First-principles data

gallium sulfide (Ga<sub>2</sub>S<sub>3</sub>) [Cm, no. 8] by r²SCAN with spin–orbit coupling -> intrinsic electron or hole concentration at 900 K 6.2e+14 per cm³
MgCd4Te5 [R3m], electrons by r²SCAN with spin–orbit coupling -> maximum S²σ/τ at room temperature 1.3 ×10¹⁰ W/(m K² s), maximum S²σ/τ at 600 K 3.5 ×10¹⁰ W/(m K² s), maximum S²σ/τ at 900 K 6.1 ×10¹⁰ W/(m K² s)
Ta2FeCoRh2Zn2 [P-4m2] by r²SCAN -> universal anisotropy 3.5
NbIrAl<sub>2</sub> intermetallic [P4/mmm, no. 123] by r²SCAN -> EFG V<sub>zz</sub> (Ir) 10.3 ×10²¹ V/m², EFG asymmetry parameter η at the Ir site 0.00
NiPt<sub>8</sub>Au<sub>2</sub> intermetallic [C2/m, no. 12] by r²SCAN with spin–orbit coupling -> orbital magnetic moment of nickel with spins along the b axis 0.009 Bohr magnetons, orbital magnetic moment of gold with spins along the b axis 0.003 Bohr magnetons, Ni orbital magnetic moment (spin quantization axis along [0.15 0 1]) 0.019 Bohr magnetons, Au orbital magnetic moment (spin quantization axis along [0.15 0 1]) 0.003 Bohr magnetons
Cu1 S2 Sc1 Se1 Sr1 [Cmcm, no. 63] by r²SCAN with spin–orbit coupling (remark: The undoped crystal's own electrons and holes change the coefficient by 10 μV/K or more up to 10¹⁸ per cm³ at 900 K, and the second set's often at heavier doping and lower temperature too. Those values hang on the gap, and on giving electrons and holes the same relaxation time. r2SCAN usually makes a gap too narrow. HSE06 gives these bands a gap of 1.68 eV) -> thermoelectric power of the undoped crystal at 900 K -6 μV/K
GaScBa<sub>2</sub>Se<sub>5</sub> [No. 36] by r²SCAN+rVV10 -> single-axis rms displacement u<sub>rms</sub> (Ba, 0 K) 0.040 Å, single-axis rms displacement u<sub>rms</sub> (Sc, 0 K) 0.049 Å, single-axis rms displacement u<sub>rms</sub> (Ga, 0 K) 0.045 Å, single-axis rms displacement u<sub>rms</sub> (Se, 0 K) 0.044 Å
La<sub>2</sub>PtAuZn<sub>4</sub> intermetallic [Amm2, no. 38] by r²SCAN -> EFG V<sub>zz</sub> (Pt) 37.0 ×10²¹ V/m², EFG asymmetry parameter η at the Pt site 0.06, EFG V<sub>zz</sub> (Au) 31.4 ×10²¹ V/m², EFG asymmetry parameter η at the Au site 0.25, magnitude of C<sub>Q</sub>(Au) 416 MHz, max. NQR freq. (Au) 210 MHz